We ran DFT-r2SCAN on Mo3Rh5 (space group Cmmm) and found that its PDOS(E_F) of molybdenum 4d orbitals per eV per atom of Mo is 0.86 and its PDOS(E_F) of rhodium 4d orbitals per eV per atom of Rh is 0.62. We ran DFT-r2SCAN on Sc3ZrC2S2 (space group P3m1) and found that its PDOS(E_F) of scandium 3d orbitals per eV per atom of Sc is 0.43, its PDOS(E_F) of zirconium 4d orbitals per eV per atom of Zr is 0.57, its PDOS(E_F) of carbon 2p orbitals per eV per atom of C is 0.059 and its PDOS(E_F) of sulfur 3p orbitals per eV per atom of S is 0.046.